First-principles data

| formula | space group | theory | remark | energy relative to the composition-weighted average of Hf₃S₃Se₂Te and Ti₃S₃Se₂Te in their Cm forms [meV atom⁻¹] |
|---|---|---|---|---|
| Hf₂TiS₃Se₂Te | Cm | TM | doubtful: it includes the strain energy of another functional's geometry | 23.72 |
| HfTi₂S₃Se₂Te | Cm | optB88-vdW | doubtful: it includes the strain energy of another functional's geometry | -1.102 |